## In2BiSb (space group P-4m2, No. 115)
DFT-LDA results
mean atomic volume: 34.8 Å^3/atom